First-principles data

PET-OMat-S (machine-learned potential) run on Hf3PtZn2 (space group P-3m1) finished: E_f = -0.43 eV atom⁻¹
DFT-r2SCAN run on HgZn3S3Se (space group #38) finished: E_f = -0.76 eV atom⁻¹
OFR2 run on NbRuBi (space group F-43m) finished: E_f = -0.12 eV atom⁻¹
DFT-PBEsol run on Sn3MnO (space group Pm-3m) finished: E_f = -0.02 eV atom⁻¹
DFT-PBEsol run on YZrPtPd intermetallic (space group #216) finished: E_f = -0.85 eV atom⁻¹
DFT (LDA) run on BiGa2Al3As6 (bismuth gallium aluminum arsenide) (space group #156) finished: E_f = -0.26 eV atom⁻¹
DFT (LDA) run on ZnSc4As4S (space group R3m) finished: E_f = -0.84 eV atom⁻¹
SCAN run on ZrSiSb2 (space group #38) (remark: doubtful: it includes the strain energy of another functional's geometry) finished: E_f = -0.40 eV atom⁻¹
DFT-PBEsol run on InSnSb (indium tin antimonide) (space group #156) finished: E_f = -0.01 eV atom⁻¹
DFT-r2SCAN run on TiCr3Al2 (space group P4/mmm) (remark: doubtful) finished: E_f = -0.10 eV atom⁻¹
DFT (LDA) run on Hf4PtPd intermetallic (space group #123) (remark: doubtful: it includes the strain energy of another functional's geometry) finished: E_f = -0.62 eV atom⁻¹
DFT-r2SCAN run on Fe2CoPb (space group F-43m) finished: E_f = 0.38 eV atom⁻¹